compound  symmetry  case  method  remark  E_surf [J/m²]
Zr₃WRe₅ (311)  Cmcm, orthorhombic  -  r2SCAN  -  3.0
RhSnCl5  P21/c  (100) surface  r2SCAN  -  0.0
BaLa2O4  P63mc  (10-10) surface  r2SCAN+rVV10  -  1.1
ZrNiSb  F-43m  (110) surface, no spin  r2SCAN  -  1.1
Ge2Sb2O9  C2/c  (100) surface  r2SCAN  -  1.1
Sr₁₂PbBi₅PtSc₅O₃₆ (011̄)  P1, triclinic  -  r2SCAN  may be polar  1.3
ZrGeSi (112)  I4₁/amd, tetragonal  -  r2SCAN  -  1.5
Ni37B36  C2  (110) surface, no spin  r2SCAN  -  1.5
BaCaH₄ (111̄)  P2₁/m, monoclinic  -  r2SCAN  -  0.4
K3SbO4  P-1  (010) surface  r2SCAN+rVV10  -  0.6
PdPtInPb (151)  Cmcm, orthorhombic  -  PBEsol  -  0.8
Hf₂TaOs (110)  Fm3̄m, cubic  -  r2SCAN  -  2.2
Na₃AgY₄CdF₁₈ (101̄3)  P3, trigonal  -  r2SCAN  -  0.7
Ba₄As₂Te (131̄)  Cc, monoclinic  -  r2SCAN+rVV10  may be polar  0.7
HfIrAs (100)  Pnma, orthorhombic  -  r2SCAN  -  1.4
ScNi4Ge2  P42/mnm  (201) surface, no spin  r2SCAN  -  1.8
LaRu2Ge2  I4/mmm  (001) surface  PBEsol  -  1.2
Y₄Ga₂O₉ (201̄)  P2₁/c, monoclinic  -  r2SCAN  -  1.2
ZrCoGa₂Al₃ (001)  Cmmm, orthorhombic  spin polarization neglected  r2SCAN  -  1.4
Zn₇Ga₂ (101̄0)  P3̄1m, trigonal  -  r2SCAN  -  0.6
LaYPd₆ (211)  P4/mmm, tetragonal  -  r2SCAN  -  1.5
NiAs-type MgSe (213̄0)  -  -  r2SCAN  -  0.7
In₂TeO₆ (303̄2)  P321, trigonal  -  r2SCAN+rVV10  -  1.6
Sr₅Pt₉P₇ (112̄1)  P6̄, hexagonal  -  r2SCAN+rVV10  -  1.1
Ta₇WSi₁₆ (102)  I4/mmm, tetragonal  -  r2SCAN  -  2.2
NiCoRh4O8  F-43m  (310) surface  r2SCAN  -  1.7
ThOs₂P₂ (101̄1)  P3₂21, trigonal  -  r2SCAN  may be polar  1.6
MnAuHg  P4mm  (001) surface  r2SCAN  -  0.5
RaHgTe₂ (112)  I4/mcm, tetragonal  -  r2SCAN+rVV10  -  0.3
BeSnAs2  Pna21  (210) surface  r2SCAN  may be polar  0.8
ScTaAl₂ (001)  P4/mmm, tetragonal  -  r2SCAN  -  2.1
TaO(PO₄)  Pnma, orthorhombic  (100) slab  r2SCAN  -  1.0